elementary reaction SiHCl3* → SiHCl2* + Cl* on Si-terminated WSi2(112) (tetragonal phase) at a preadsorbed Si coverage of 14.5 nm⁻², 1.24 nm² cell by optB88-vdW//rev-vdW-DF2 (remark: the same calculation in rev-vdW-DF2 missed its lab check on clean surfaces' barriers; the search may have missed a lower arrangement of the layer; the saddle is mainly another motion than the bond's breaking; it binds differently on the clean surface) → energy of the transition state less that on the clean surface, both relative to the gas -0.21 eV
amorphous phase of In-Ga-Zn-O with 5:1:3 cation stoichiometry, Zn atom (bonded to 4 O; 2.63 Å from the defect) at interstitial H (charge -1; as H on metal; nearest metals In at 2.0 Å, In at 2.0 Å, Zn at 2.6 Å, Zn at 3.0 Å and Ga at 3.2 Å) by DFT-r2SCAN (remark: not checked against measurements; a learned potential made the glass; usually not the lowest form at this charge; without the cell's charged background, about 0.2 eV higher per unit of positive charge; with the core hole its sign may differ) → initial-state Zn 1s binding-energy shift (relative to its element's mean in the defect-free film) 0.23 eV, initial-state Zn 1s binding-energy shift (relative to the same atom without the defect) -0.04 eV
interstitial H near the interface of Hf0.5Zr0.5O2/SiO2 on Si(001), 0.7 Å into the amorphous SiO2 from interface 1, the upper (001) face of Si against SiO2, bonded to 2 Si at charge +1, bonded to 1 Si at charge -1 by DFT-HSE06 (remark: one site in one model; a metastable level; its rebonding leaves an atom further out short of a bond; its depth differs with its charge; this method missed its lab check; includes rebonding) → vertical level above valence band of Si (charge 0 to +1) 0.13 eV, relaxation energy after the vertical transition (charge 0 to +1) 0.66 eV, mass-weighted displacement ΔQ between the charge states (+1/0) 8.9 amu^½ Å
HfSiO4 (I41/amd), Fe on Hf's site, net spin 7 μB at charge +1 and 6 μB at charge 0, in a metastable form at charge 0 by DD-r2SCAN (remark: such values missed their lab check) → effective phonon energy (charge +1, along the +1/0 configuration coordinate) 31 meV, relaxation energy (charge 0, from the geometry of charge +1) 1.43 eV, Huang Rhys factor (charge 0, from the geometry of charge +1) 40, effective phonon energy (charge 0, along the +1/0 configuration coordinate) 31 meV
HfO2 (Pca21), F on O's site next to Y on Hf's site, charge -1, spin 1/2, on the O site with 3 Hf at a mean 2.10 Å, about C1 symmetry, nucleus: Y with 7 O at 2.14 to 2.91 Å and 1 F at 2.36 Å, part of the defect, 3.88 Å from the atom with the most spin by r2SCAN on HSE06 geometries (remark: hardly checked against measurements for such a metal; this charge is never the stable one; the electron may be partly the host's own; the isotropic part lacks core polarization) → isotropic ⁸⁹Y hyperfine coupling a -0.16 MHz, axial ⁸⁹Y hyperfine coupling b (A∥ = a + 2b) -0.11 MHz
beta-trisilicon tetranitride, substitutional hafnium impurity at the silicon site, charge -2, no free-carrier scattering, 1e20 defects/cm³ by PBEsol (partly with r2SCAN force constants) + T-matrix and Boltzmann transport (remark: the same calculation in r2SCAN missed its lab check on dopants that give free carriers; the defect's scattering is probably a little low; this method makes the pure crystal's conductivity far too high) → mean phonon-defect scattering rate from the force-constant change alone (2 THz) 2.9 ns⁻¹, mean phonon-defect scattering rate from the force-constant change alone (3 THz) 48 ns⁻¹, mean phonon-defect scattering rate from the force-constant change alone (4 THz) 110 ns⁻¹, mean phonon-defect scattering rate from the force-constant change alone (6 THz) 210 ns⁻¹, mean phonon-defect scattering rate from the force-constant change alone (8 THz) 200 ns⁻¹, mean phonon-defect scattering rate from the force-constant change alone (12 THz) 160 ns⁻¹
reaction Ir(hfac)(CO)2(g) + 15/4 O2(g) → Ir(s) + 5/2 CF2O(g) + 9/2 CO2(g) + HF(g), hfac: hexafluoroacetylacetonate by r2SCAN+rVV10//rev-vdW-DF2 (remark: this method missed its lab check, putting depositions too far uphill) → electronic reaction energy -16.19 eV, reaction free energy with each gas at 1 bar (200 °C) -18.48 eV, reaction free energy with each gas at 1 bar (300 °C) -18.94 eV, reaction free energy with each gas at 1 bar (400 °C) -19.41 eV
elemental silicon, pair made of a substitutional sulfur impurity and a substitutional platinum impurity, charge -2 by DFT-r2SCAN (remark: such values missed their lab check; one k-point can split like atoms by about 0.3 eV; the frozen core may make Si's shifts 10 to 20% too large) → initial-state Si 2p binding-energy shift from the perfect crystal (mean over 2 atoms 3.7 Å from the defect's centre) -0.35 eV, initial-state Si 2p binding-energy shift from the perfect crystal (one atom 3.8 Å from the defect's centre) -0.65 eV, initial-state Si 2p binding-energy shift from the perfect crystal (one atom 3.9 Å from the defect's centre, the lower in value of 2 sorts there) -0.55 eV, initial-state Si 2p binding-energy shift from the perfect crystal (one atom 3.9 Å from the defect's centre, the higher in value of 2 sorts there) -0.29 eV, initial-state Si 2p binding-energy shift from the perfect crystal (mean over 2 atoms 4.2 Å from the defect's centre) -0.70 eV, initial-state Si 2p binding-energy shift from the perfect crystal (one atom 4.3 Å from the defect's centre) -0.71 eV
theta-aluminum(III) oxide (C2/m, monoclinic), pair made of a substitutional silicon impurity at the aluminum site and a substitutional silicon impurity at the aluminum site, charge -1, spin 1/2, on the Al site with 4 O at a mean 1.77 Å and the Al site with 6 O at a mean 1.93 Å, about Cs symmetry, nucleus: Al with 6 O at 1.82 to 2.05 Å, 4.78 Å from the atom with the most spin by PBEsol on HSE06 geometries (remark: this charge is never the stable one; the isotropic part lacks core polarization) → isotropic ²⁷Al hyperfine coupling a 43.9 MHz, axial ²⁷Al hyperfine coupling b (A∥ = a + 2b) 1.77 MHz
(001)-oriented monoclinic ZrO2 after surface hydroxylation (7.5 × 10¹⁴ OH/cm² in bridging sites), surface O atom (bonded to 2 Zr; accepting an H bond from N; 0.8 Å below the adsorbate-free surface's top heavy atom) beside reacted Hf(NMe2)4 (turned into C8H26HfN4 (with H2 from the slab, on O)), coverage 0.93 per nm² by PBEsol ΔSCF on r2SCAN+rVV10 geometries (remark: its lab check passed, but had no case like this; other products may be lower) → core-level O 1s binding energy (from the vacuum level of the adsorbate-free surface, calibrated to one measured line) 534.35 eV, core-level O 1s binding-energy shift (relative to the substrate's own line) -0.78 eV
initially bare CoSi2(111), ending in a Si-Co-Si trilayer, after adsorbing 0.9 O per nm², removal of one surface atom as CoO(g), 1.10 nm² cell by RPBE//r2SCAN+rVV10 (remark: not checked against measurements; an upper bound) → removal energy (at the easiest site found, with any ligands taken from the surface) 6.14 eV
Ni at the Σ13(431)[-111] symmetric tilt GB in bcc Mo, substituting for Mo, 0.99 solute atoms per nm² by PBEsol + Landauer transport (remark: the same calculation in r2SCAN missed its lab check on pure metals' clean boundaries; may not be converged) → specific resistance added to the clean boundary's 0.051 fΩ m², specific resistance 0.822 fΩ m², mean electron reflection probability 50.2 %, Landauer conductance per area 0.6112 ×10¹⁵ S/m²
gallium monophosphide, antisite phosphorus on the gallium sublattice, net spin 0 μB at charge +2 and 1 μB at charge +1 by HISS (remark: this method missed its lab check) → transition level above valence band (+2/+1) 1.30 eV, transition level below conduction band (+2/+1) 1.24 eV
hydroxylated wurtzite ZnO(0001), with 5.6 bridging OH per nm², band of the symmetric Mo-O stretch of O bonded to Mo and Zn (one mode per cell) at the reacting site after the step O-H* + MoO2Cl2 → O-MoO2Cl* + HCl, 1.1 nm² cell by rev-vdW-DF2 (remark: not checked against measurements; the slab has an unscreened polarization field; the product may have lower forms) → infrared intensity (per cell, field normal to the surface) 44 km/mol
reaction Al(C2H5)(EtCp)* → Al(C2H5)* + (EtCp)* on Al/Ru-terminated RuAl(110) by harmonic transition-state theory on rev-vdW-DF2 (remark: this method missed its lab check on barriers; an adsorbate's ring lies on the surface, and has nearly left its metal) → log10 of the forward rate constant in s⁻¹ (200 °C) 10.4, log10 of the forward rate constant in s⁻¹ (300 °C) 11.0, log10 of the forward rate constant in s⁻¹ (400 °C) 11.3
MoOCl4* → MoCl4* + O* on Si-terminated Mo3Si(110) with 8.9 Si/nm² preadsorbed, 1.35 nm² cell by rev-vdW-DF2 (remark: this method missed its lab check on clean surfaces' barriers; an adsorbed state may be short-lived; it may split as it lands; the surface itself rearranges; only an estimate, as no saddle converged) → activation barrier from the adsorbed reactant 1.32 eV